Within HSE06 hybrid DFT, a neutral phosphorus-on-manganese antisite defect in ZrMnFeP₂ [No. 119] (25-atom host supercell) is found to have a DOS near E_F (about ±0.4 eV) of 0.330 states/eV per atom.

S substituting for Se (site 1 of 3) in Sc8As3Se4 [C2/m] (25% S) was studied in DFT-LDA, where its DOS near E_F (about ±0.4 eV) equals 0.491 states/eV per atom.

A neutral titanium vacancy defect (site 2 of 4) in Ti₉ZnIn₂ [No. 123] (24-atom host supercell) was studied in HSE06 hybrid DFT, where its DOS near E_F (about ±0.4 eV) equals 0.879 states/eV per atom.

A neutral tin vacancy defect (site 1 of 3) in Sn₃Si₇ [No. 44] (30-atom host supercell) was studied in rev-vdW-DF2, where its DOS near E_F (about ±0.4 eV) equals 0.119 states/eV per atom.

Within TM, an iridium atom occupying a ruthenium lattice site in MgSc₃Ru₂ [No. 123] (on 1 of 8 sublattice sites) is found to have a DOS near E_F (about ±0.4 eV) of 0.526 states/eV per atom.

An aluminum atom occupying a silicon lattice site (next to 2 Ni) in HfPt₂NiSi₄ [No. 6] (on 1 of 16 sublattice sites) was studied in r2SCAN meta-GGA, where its DOS near E_F (about ±0.4 eV) equals 0.340 states/eV per atom.

A neutral aluminum-on-gallium antisite defect in RuGa₂Al₆ [No. 157] (27-atom host supercell) was studied in HSE06 hybrid DFT, where its DOS near E_F (about ±0.4 eV) equals 0.215 states/eV per atom.

Within DFT (PBEsol), Zr substituting for Nb in Nb3Te4 [P63/m] (1 in 12) is found to have a DOS near E_F (about ±0.4 eV) of 0.440 states/eV per atom.

A boron atom occupying a phosphorus lattice site (site 2 of 2) in Ta₅As₂P₃ [No. 187] (on 1 of 9 sublattice sites) was studied in HSE06 hybrid DFT, where its DOS near E_F (about ±0.4 eV) equals 0.265 states/eV per atom.

Within DFT (PBEsol), a neutral iridium vacancy defect in Ir₂AuTe₄ [No. 227] (56-atom host supercell) is found to have a DOS near E_F (about ±0.4 eV) of 0.422 states/eV per atom.

Within DFT (PBEsol), Ca₂Mg₂₅Sc₁₈Ru₉ [No. 65] (intermediate pair) is found to have a DOS near E_F (about ±0.4 eV) of 0.485 states/eV per atom.

Within r2SCAN meta-GGA, a neutral gallium-on-iridium antisite defect in La₂Ir₃Ga [No. 166] (24-atom host supercell) is found to have a DOS near E_F (about ±0.4 eV) of 0.510 states/eV per atom.